r2SCAN gives CaIn₂Sn₂ intermetallic [No. 63] a computed band gap with SOC of 0.00 eV.
r2SCAN gives HfFeSn intermetallic [No. 63] a computed band gap with SOC of 0.00 eV.